## bare Ir(111) surface, Cl atom (bonded to Mo) of intact adsorbed MoOCl4, coverage 0.98 per nm²
r2SCAN ΔSCF on r2SCAN+rVV10 geometries results
remark: not checked against measurements; partly dissociated, with a bond stretched by over 18%; at best metastable, as a reacted form is lower; a charge-transfer final state, so the main line may lie higher
core-level Cl 2p3/2 binding-energy shift (relative to Cl bonded to Mo in gaseous MoOCl4, after adding the adsorbate-free surface's work function): -2.61 eV
final-state (screening) part of the Cl 2p3/2 shift (relative to Cl bonded to Mo in gaseous MoOCl4, after adding the adsorbate-free surface's work function): -2.06 eV

## amorphous SiO2 with 4.1 OH groups/nm², Cl atom (in a molecule with no bond to the surface; bonded to Si; one of 6 alike) of intact adsorbed Si2Cl6, coverage 0.69 per nm²
r2SCAN ΔSCF on r2SCAN+rVV10 geometries results
remark: not checked against measurements; one small patch, and a learned potential made the glass; the surface is metastable, as it has a lower form
core-level Cl 2p3/2 binding-energy shift (relative to Cl bonded to Si in gaseous Si2Cl6): -0.60 eV
initial-state part of the Cl 2p3/2 shift (relative to Cl bonded to Si in gaseous Si2Cl6): 0.06 eV
final-state (screening) part of the Cl 2p3/2 shift (relative to Cl bonded to Si in gaseous Si2Cl6): -0.66 eV

## clean α-Al2O3(0001), Cl atom (in Cl3Hf; bonded to Hf, and to Al of the surface; Cl-Hf 2.60 Å, Cl-surface Al 2.24 Å) of the adsorbed product of the step HfCl4 → HfCl3* + Cl*, coverage 0.73 per nm²
HSE06 ΔSCF on r2SCAN+rVV10 geometries results
remark: not checked against measurements; the product may have lower forms
core-level Cl 2p3/2 binding-energy shift (relative to Cl bonded to Hf in gaseous HfCl4): -1.39 eV

## Mo(110) with half a monolayer of O adsorbed at three-fold hollows in a (2×1) pattern, Cl atom (bonded to Al, and to 2 Mo of the surface) of intact adsorbed AlMe2Cl, coverage 0.89 per nm²
r2SCAN ΔSCF on r2SCAN+rVV10 geometries results
remark: not checked against measurements; at best metastable, as a reacted form is lower
core-level Cl 2p3/2 binding-energy shift (relative to Cl bonded to Al in gaseous AlMe2Cl, after adding the adsorbate-free surface's work function): -1.08 eV
initial-state part of the Cl 2p3/2 shift (relative to Cl bonded to Al in gaseous AlMe2Cl, after adding the adsorbate-free surface's work function): 1.86 eV
final-state (screening) part of the Cl 2p3/2 shift (relative to Cl bonded to Al in gaseous AlMe2Cl, after adding the adsorbate-free surface's work function): -2.94 eV